DFT results

r2SCAN ΔSCF on r2SCAN+rVV10 geometries gives a surface Mo atom (bonded to 10 Mo, and to O of the adsorbate; 0.1 Å above the adsorbate-free surface's top heavy atom) beside the adsorbed product of the step CoCp(CO)2 → Co(C5H5)(CO)* + CO* on clean Mo(110) (coverage 0.89 per nm²) (remark: its lab check passed, but had no case like this; the product may have lower forms) an EB(Mo 3d5/2) (EF = 0, calibrated to one experimental line) of 227.87 eV, a Mo 3d5/2 binding energy shift relative to the substrate peak of -0.03 eV, a Mo 3d5/2 initial-state shift vs. the substrate line of 0.14 eV and a Mo 3d5/2 XPS shift due to final-state effects, measured from the substrate's own peak of -0.17 eV.